Computed values

Task: estimate the DFT-LDA result for CrPt4V3 in I4/mmm, No. 139.
Answer: formation energy from the elements -0.5 eV atom⁻¹

Task: estimate the GAM result for Se incorporated on the Cl sublattice (Se(Cl)) (next to 2 Mn) in Cl4Fr2Mn in I4/mmm, No. 139 (1 in 16) (remark: doubtful: it includes the strain energy of another functional's geometry).
Answer: substitutional energy 3.7 eV

Task: estimate the r²SCAN result for Al3CoNiRh(11-20) in P3m1, No. 156 (4.1 Å film) (remark: doubtful).
Answer: E_surf 2.0 J m⁻²

Q: What does r²SCAN give for CrFe2V(110) in F-43m, No. 216 (8.0 Å film) (remark: doubtful)?
A: The total magnetic moment per atom is 1.1 μ_B/atom.

Task: estimate the r2SCAN+SOC result for RhAu3Cu4 in C2/m.
Answer: N(E) within ~0.2 eV of EF 0.310 states/eV per atom

Task: estimate the SOGGA result for Mg2LaPt in Cmcm.
Answer: N(E) within ~0.4 eV of EF 0.562 states/eV per atom

Task: estimate the HISS result for Ga2LaSc in P4/mmm, No. 123.
Answer: N(E) within ~0.4 eV of EF 0.441 states/eV per atom, G_VRH 39.60 GPa, Young's modulus E in the Hill approximation 99.86 GPa, single-crystal elastic constant C11 90.54 GPa, single-crystal elastic constant C12 63.42 GPa and single-crystal elastic constant C13 48.73 GPa

Q: What does r²SCAN give for Sn substituting for Sb in La2Au4Ga3Sb in P-4m2 (1 in 4)?
A: The substitutional energy is -0.2 eV.

Q: What does r²SCAN give for MoTa3 in P4/nmm, No. 129?
A: The N(E) within ~0.2 eV of EF is 1.067 states/eV per atom.

Task: estimate the BEEF-vdW result for As2O6Ra(10-11) in P-31m, No. 162 (10.4 Å film).
Answer: VBM depth below vacuum 6.8 eV

Task: estimate the optB88-vdW result for Mg2SrZn2(100) in I4/mmm, No. 139 (8.8 Å film) (remark: doubtful: it includes the strain energy of another functional's geometry).
Answer: E_surf 0.8 J m⁻²

Task: estimate the HSE12s result for As incorporated on the Si sublattice (As(Si)) (site 2 of 5) in CSi4 in Imm2, No. 44 (1 in 40).
Answer: N(E) within ~0.4 eV of EF 0.077 states/eV per atom

Task: estimate the PET-OMat-S (machine-learned potential) result for Hf2CoN2 in I4/mmm.
Answer: G_VRH 141.5 GPa, Young's modulus E in the Hill approximation 354.2 GPa, single-crystal elastic constant C11 435.1 GPa, single-crystal elastic constant C12 168.8 GPa, single-crystal elastic constant C13 123.9 GPa and single-crystal elastic constant C33 437.9 GPa

Task: estimate the LAK result for a neutral Hg-on-Te antisite (next to 1 Hg and 3 Mg) in HgMgTe2 in R3m (28-atom cell, from the pure elements) (remark: doubtful: it includes the strain energy of another functional's geometry).
Answer: ΔEf 2.1 eV

Task: estimate the HSE result for the (110) surface of Mg5PdAg4 in P4/mmm (9.2 Å film).
Answer: electron work function 4.0 eV

Q: What does PET-OMAD-S (machine-learned potential) give for Al2PAs in R-3m?
A: The G_VRH is 44.51 GPa, the Young's modulus E in the Hill approximation is 115.3 GPa, the single-crystal elastic constant C11 is 147.8 GPa, the single-crystal elastic constant C12 is 59.53 GPa, the single-crystal elastic constant C13 is 71.49 GPa and the single-crystal elastic constant C33 is 142.7 GPa.

Q: What does PET-OMat-S (machine-learned potential) give for Cu2Fe4Pt3 in C2/m, No. 12?
A: The G_VRH is 65.09 GPa, the Young's modulus E in the Hill approximation is 171.2 GPa, the maximum zone-centre phonon frequency ω_max of the modelled cell is 234.0 cm⁻¹, the νH is 0.315, the speed of sound (longitudinal, polycrystalline) is 4.316 km s⁻¹ and the aggregate shear-wave velocity VS is 2.242 km s⁻¹.

Q: What does HSE give for Li incorporated on the Bi sublattice (Li(Bi)) in rhombohedral bismuth ferrite in R3c, No. 161 (1 in 8)?
A: The substitutional energy is 1.5 eV.

Q: What does r²SCAN give for As incorporated on the Se sublattice (As(Se)) (next to 2 Cd and 2 Zn) in ordered Cd0.375Zn0.625S0.625Se0.375 in Cm, No. 8 (1 in 6)?
A: The substitutional energy is 2.0 eV.

Task: estimate the r2SCAN+SOC result for CaPd2Sn in Pmmn, No. 59.
Answer: N(E) within ~0.4 eV of EF 0.401 states/eV per atom

Task: estimate the PET-OMat-S+D3(BJ) (machine-learned potential) result for BaBi2O4 in C2/m.
Answer: cell volume per atom 19 Å³ per atom

Task: estimate the GGA-PBEsol result for Ge substituting for Nb in InNbO4 in P2/c (1 in 4).
Answer: calculated largest Eg near the Fermi energy 3.107 eV and calculated energy gap between occupied and unoccupied states 0.000 eV

Task: estimate the r²SCAN result for Cl3HMn in P-1, No. 2 (remark: not the ground state).
Answer: largest atomic spin magnetic moment 4.536 μ_B

Task: estimate the HSE result for BaF8Mo2(010) in Immm, No. 71 (4.2 Å film) (remark: not the ground state).
Answer: largest atomic spin magnetic moment 1.959 μ_B

Q: What does r²SCAN give for CoPt5(10-10) in P-62m, No. 189 (4.1 Å film)?
A: The E_surf is 2.1 J m⁻².

Q: What does PBEsol+DMFT give for In incorporated on the Pb sublattice (In(Pb)) (site 1 of 2) in NbO6Pb2Zr in R3m, No. 160 (1 in 8)?
A: The long-time d-shell moment in the paramagnet (maximum over sites) is 0.329 μ_B and the largest instantaneous d-shell moment m_inst is 1.440 μ_B.

Task: estimate the GGA-PBEsol result for Co7Fe in P-6m2, No. 187.
Answer: aggregate shear-wave velocity VS 3.212 km s⁻¹ and Debye temperature from elastic constants 489.4 K

Q: What does HSE give for neutral Mg on the Zn site (Mg(Zn)) (site 4 of 4) in Cd2MgTe7Zn4 in R3m, No. 160 (42-atom cell, from the pure elements)?
A: The ΔEf is -0.9 eV.

Task: estimate the r2SCAN+rVV10 result for AlCo2Zr2(100) in P4/mbm, No. 127 (10.3 Å film).
Answer: E_surf 2.4 J m⁻²

Task: estimate the GGA-PBEsol result for Mn incorporated on the Co sublattice (Mn(Co)) in CoCuGaO4 in Imma, No. 74 (1 in 4) (remark: not the ground state).
Answer: substitutional energy -1.7 eV

Task: estimate the GGA-PBEsol result for PtScTi in P-62m, No. 189.
Answer: cell volume per atom 18 Å³ per atom

Task: estimate the PBEsol+DMFT result for a neutral vacancy on the Pd sublattice (V(Pd)) in CaO3Pd in P6_322, No. 182 (30-atom cell).
Answer: long-time d-shell moment in the paramagnet (maximum over sites) 0.079 μ_B and largest instantaneous d-shell moment m_inst 1.200 μ_B